Computed values

the gas-phase reaction InMeCl2 → InMeCl + Cl was studied in a collision-limit estimate on ωB97M-V//PBE0-D3(BJ) (remark: not checked against measurements), where its log10 of the upper limit to the high-pressure-limit rate constant (s⁻¹) at 200 °C equals -25.6, its log10 of the upper limit to the high-pressure-limit rate constant (s⁻¹) at 300 °C equals -18.1 and its log10 of the upper limit to the high-pressure-limit rate constant (s⁻¹) at 400 °C equals -12.8.
Within a collision-limit estimate on ωB97M-V//PBE0-D3(BJ), the gas-phase reaction GaMe(NMe2)2 → Ga(NMe2)2 + Me (remark: not checked against measurements) is found to have a log10 of the upper limit to the high-pressure-limit rate constant (s⁻¹) at 200 °C of -17.8, a log10 of the upper limit to the high-pressure-limit rate constant (s⁻¹) at 300 °C of -11.5 and a log10 of the upper limit to the high-pressure-limit rate constant (s⁻¹) at 400 °C of -7.1.
Within a collision-limit estimate on r²SCAN-D4//PBE0-D3(BJ), the gas-phase reaction BH2(NEtMe) → BH2 + NEtMe (remark: not checked against measurements) is found to have a log10 of the upper limit to the high-pressure-limit rate constant (s⁻¹) at 200 °C of -38.0, a log10 of the upper limit to the high-pressure-limit rate constant (s⁻¹) at 300 °C of -28.0 and a log10 of the upper limit to the high-pressure-limit rate constant (s⁻¹) at 400 °C of -21.0.
Within a collision-limit estimate on ωB97M(2)//PBE0-D3(BJ), the gas-phase reaction Cu(hfac)(PF3) → Cu(hfac) + PF3 (hfac: hexafluoroacetylacetonato) (remark: not checked against measurements) is found to have a log10 of the upper limit to the high-pressure-limit rate constant (s⁻¹) at 200 °C of 0.8, a log10 of the upper limit to the high-pressure-limit rate constant (s⁻¹) at 300 °C of 3.9 and a log10 of the upper limit to the high-pressure-limit rate constant (s⁻¹) at 400 °C of 6.0.
Within a collision-limit estimate on ωB97M(2)//PBE0-D3(BJ), the gas-phase reaction In(NH2)3 → In(NH2)2 + NH2 (remark: not checked against measurements) is found to have a log10 of the upper limit to the high-pressure-limit rate constant (s⁻¹) at 200 °C of -15.1, a log10 of the upper limit to the high-pressure-limit rate constant (s⁻¹) at 300 °C of -9.3 and a log10 of the upper limit to the high-pressure-limit rate constant (s⁻¹) at 400 °C of -5.2.
Within a collision-limit estimate on ωB97M(2)//PBE0-D3(BJ), the gas-phase reaction TiCl3(NMe2) → TiCl2(NMe2) + Cl (remark: not checked against measurements) is found to have a log10 of the upper limit to the high-pressure-limit rate constant (s⁻¹) at 200 °C of -28.1, a log10 of the upper limit to the high-pressure-limit rate constant (s⁻¹) at 300 °C of -20.3 and a log10 of the upper limit to the high-pressure-limit rate constant (s⁻¹) at 400 °C of -14.8.
the gas-phase reaction Ga(acnac)3 → Ga(acnac)2 + acnac (acnac: 4-methylamino-3-penten-2-onato) was studied in a collision-limit estimate on PBE0-D3(BJ) (remark: not checked against measurements), where its log10 of the upper limit to the high-pressure-limit rate constant (s⁻¹) at 200 °C equals -15.0, its log10 of the upper limit to the high-pressure-limit rate constant (s⁻¹) at 300 °C equals -8.5 and its log10 of the upper limit to the high-pressure-limit rate constant (s⁻¹) at 400 °C equals -4.0.
the gas-phase reaction Ru(dmamp)2 → Ru(dmamp) + dmamp (dmamp: 1-dimethylamino-2-methyl-2-propoxo) was studied in a collision-limit estimate on ωB97M-V//PBE0-D3(BJ) (remark: not checked against measurements; a ground state's spin is unsure), where its log10 of the upper limit to the high-pressure-limit rate constant (s⁻¹) at 200 °C equals -34.0, its log10 of the upper limit to the high-pressure-limit rate constant (s⁻¹) at 300 °C equals -24.2 and its log10 of the upper limit to the high-pressure-limit rate constant (s⁻¹) at 400 °C equals -17.4.
Within a collision-limit estimate on PBE0-D3(BJ), the gas-phase reaction TaCl4(OEt) → TaCl3(OEt) + Cl (remark: not checked against measurements) is found to have a log10 of the upper limit to the high-pressure-limit rate constant (s⁻¹) at 200 °C of -24.6, a log10 of the upper limit to the high-pressure-limit rate constant (s⁻¹) at 300 °C of -17.3 and a log10 of the upper limit to the high-pressure-limit rate constant (s⁻¹) at 400 °C of -12.3.
Within a collision-limit estimate on CCSD(T)//PBE0-D3(BJ), the gas-phase reaction [BH2(NEt2)]2 → 2 BH2(NEt2) (remark: not checked against measurements; at the collision or kT/h limit) is found to have a log10 of the upper limit to the high-pressure-limit rate constant (s⁻¹) at 300 °C of 13.1.
the gas-phase reaction Nb(O)H3 → Nb(O)H2 + H was studied in a collision-limit estimate on r²SCAN-D4//PBE0-D3(BJ) (remark: not checked against measurements), where its log10 of the upper limit to the high-pressure-limit rate constant (s⁻¹) at 200 °C equals -14.2, its log10 of the upper limit to the high-pressure-limit rate constant (s⁻¹) at 300 °C equals -8.7 and its log10 of the upper limit to the high-pressure-limit rate constant (s⁻¹) at 400 °C equals -4.9.
Within a collision-limit estimate on PBE0-D3(BJ), the gas-phase reaction SnMe3(NHtBu) → SnMe3 + NHtBu (remark: not checked against measurements) is found to have a log10 of the upper limit to the high-pressure-limit rate constant (s⁻¹) at 200 °C of -11.8, a log10 of the upper limit to the high-pressure-limit rate constant (s⁻¹) at 300 °C of -6.3 and a log10 of the upper limit to the high-pressure-limit rate constant (s⁻¹) at 400 °C of -2.4.
the gas-phase reaction Zr(MeCp)(OEt)3 → Zr(MeCp)(OEt)2 + OEt was studied in a collision-limit estimate on r²SCAN-D4//PBE0-D3(BJ) (remark: not checked against measurements), where its log10 of the upper limit to the high-pressure-limit rate constant (s⁻¹) at 200 °C equals -26.3, its log10 of the upper limit to the high-pressure-limit rate constant (s⁻¹) at 300 °C equals -18.1 and its log10 of the upper limit to the high-pressure-limit rate constant (s⁻¹) at 400 °C equals -12.4.
Within a collision-limit estimate on ωB97M-V//PBE0-D3(BJ), the gas-phase reaction Ti(NHtBu)4 → Ti(NHtBu)3 + NHtBu (remark: not checked against measurements) is found to have a log10 of the upper limit to the high-pressure-limit rate constant (s⁻¹) at 200 °C of -15.7, a log10 of the upper limit to the high-pressure-limit rate constant (s⁻¹) at 300 °C of -9.3 and a log10 of the upper limit to the high-pressure-limit rate constant (s⁻¹) at 400 °C of -4.8.
Within a collision-limit estimate on PBE0-D3(BJ), the gas-phase reaction Pb(NH2)2 → Pb(NH2) + NH2 (remark: not checked against measurements) is found to have a log10 of the upper limit to the high-pressure-limit rate constant (s⁻¹) at 200 °C of -9.9, a log10 of the upper limit to the high-pressure-limit rate constant (s⁻¹) at 300 °C of -5.2 and a log10 of the upper limit to the high-pressure-limit rate constant (s⁻¹) at 400 °C of -1.9.
Within a collision-limit estimate on PBE0-D3(BJ), the gas-phase reaction InH3(CO) → InH3 + CO (remark: not checked against measurements; at the collision or kT/h limit) is found to have a log10 of the upper limit to the high-pressure-limit rate constant (s⁻¹) at 300 °C of 13.1.